Simulation summary

We ran r²SCAN on HSE06 geometries on F on O's site next to F on O's site in α-quartz SiO2 [P3221] (charge +1, spin 1/2, about C1 symmetry, nucleus: F with 1 Si at 1.59 Å, part of the defect, 2.68 Å from the atom with the most spin) (remark: this charge is never the stable one) and found that its site spin magnetisation (Voronoi-cell integration) is 0.109 electrons.

When a Zn atom (neighbours O at 1.93, 1.95, 1.99 and 2.12 Å; nearest metal Ga at 3.22 Å) in amorphous InGaZnO4 (cooled at 270 K/ps) (defect-free, quenched sample 7) is calculated with LAK ΔSCF on r²SCAN geometries (remark: not checked against measurements; a learned potential made the glass), the Zn 2p chemical shift in binding energy, referenced to the average of all Zn sites in the defect-free film is -0.31 eV.